First-principles data

Al7P4As3 [Cm], neutral As-on-Al antisite (site 2 of 7), 42-atom cell, from the pure elements | PET-OMat-S (machine-learned potential) | formation energy: 2.35 eV